Computed values

LDA gives Pca2₁ ZrO₂ with Si on 3.12% and Sn on 3.12% of the cation sites (zero stress, single Zr₃₀SiSnO₆₄ SQS, homogeneous polarization switching via the tetragonal phase) (remark: the same calculation in r2SCAN+rVV10 missed its lab check; real films switch at far lower fields) a theoretical intrinsic coercivity from the steepest slope of the polarization-reversal path, forward of 9.9 MV/cm and an intrinsic coercive field from the maximum slope of the switching path, backward of 10.2 MV/cm.

rev-vdW-DF2 with HSE06 band edges predicts that K on Ca's site in CaF2 (space group Fm-3m) (with the pure elements as reservoirs) (remark: not checked against measurements) has a ΔH_f (E_F = E_VBM + E_g/2) of 4.15 eV and a q minimizing the formation energy E_f(q) at E_F = E_g/2 above the VBM of -1 e.

harmonic transition-state theory on r²SCAN+rVV10//rev-vdW-DF2 gives SiHCl₃* → SiCl₃* + H* over RuSi(110) in the CsCl structure type, Ru/Si-terminated, carrying 2.1 TMM/nm² (0.97 nm² cell, tmm: trimethylenemethane) (remark: the same calculation in rev-vdW-DF2 missed its lab check on clean surfaces' barriers; it may split as it lands; a lower path may have been missed; may be too fast, as any rise to the separated fragments isn't counted) a base-10 logarithm of the forward reaction rate constant in s⁻¹ at 200 °C of 11.5, a base-10 logarithm of the forward reaction rate constant in s⁻¹ at 300 °C of 11.6 and a base-10 logarithm of the forward reaction rate constant in s⁻¹ at 400 °C of 11.6.

PBE0-D3(BJ)/SMD//B3LYP-D4 predicts that the aqueous cleavage of the Si-Si bond of Si(OSiH3)2(SiH3)-SiH3 (a cluster model of silicon under its native oxide) by F⁻ (3 additional explicit H₂O, etchant at 1 mol L⁻¹, associative reaction path) (remark: this method missed its lab check; no saddle was found, so a constrained structure stands in for it; in ωB97M-V/SMD it lies below a neighboring minimum, so is no barrier from that side) has a relative Gibbs energy of TS1 (Si-F formation, 25 °C, separated reactants taken as zero) of 31.2 kJ/mol.

LAK on r²SCAN geometries predicts that a Ga atom (bonded to 5 O; 3.47 Å from the defect) at an O vacancy holding two H (charge +2; as one H on metal and a hydroxyl; the missing O was bonded to 2 In and 2 Ga; nearest metals Ga at 1.9 Å, In at 2.2 Å, In at 2.3 Å, Ga at 3.3 Å and Ga at 3.5 Å) in amorphous ternary oxide containing indium and gallium in a mole ratio of 2 to 1 (remark: such values missed their lab check; a learned potential made the glass) has a C_Q(⁷¹Ga) of 16.5 MHz.

ωB97M-V/SMD//B3LYP-D4 gives H₃PO₄-assisted aqueous Si–N bond hydrolysis at Si(NH₂)₂-NH in the cyclic silicon nitride cluster model Si(NH₂)₂NH(SiH₂NH)₃ (1 M etchant, 3 more waters treated explicitly, associative channel, distinct from the lowest-lying path found) (remark: this method missed its lab check; ωB97M-V's Si-N barriers are far below those from measured etch rates) a free energy of activation ΔG_act (25 °C, max. rise from reactants or any prior minimum) of 63.0 kJ/mol.

RPBE//r²SCAN+rVV10 gives the etch step CF3I(g) → CF3 (on 2 Mg and 1 O) + I (on 2 Mg), with the surface's Mg-O parted (CF3I breaking its C-I bond) on bare MgO(100) (1.41 nm² cell) (remark: not checked against measurements; a lower path may exist) an E(TS) − E(adsorbed reactants) of 2.27 eV, a TS energy relative to isolated reactants of 2.53 eV, an E_a (reverse) of 3.11 eV and an overall reaction barrier, taken as the greatest climb from any state to one after it of 2.53 eV.

r²SCAN gives the C_O–C_O pair in o-hafnium oxide (space group Pca2₁, orthorhombic) (charge -2, at a 3-fold site of O and a 4-fold site of O, C1 symmetry, local vibrational mode: the 2nd highest of 2, an asymmetric Hf-C-Hf stretch) (remark: its lab check passed, but had no case like this; may lie within the host's longitudinal optical band) a wave number within the harmonic approximation of 817 cm^-1.